At the r²SCAN+U level, Y₂MnFeO₆ [P2₁/c] shows a calculated minimum direct band gap of 1.33 eV.
According to HSE06, Dy₃GaO₆ [Cmc2₁] (remark: 4f levels left out) has a calculated minimum direct band gap of 5.49 eV and a calculated energy gap including spin-orbit interaction of 5.35 eV.